Compound  Space group  Functional  net magnetic moment μ [μ_B/atom]
GaCd3O4  I-42m  DFT-r2SCAN  0.00
Rh2Ba  Fd-3m  r²SCAN+rVV10  0.17
SnPd2Ba2  Immm  r²SCAN+rVV10  0.00
zincblende mercury telluride  -  DFT-PBEsol  0.00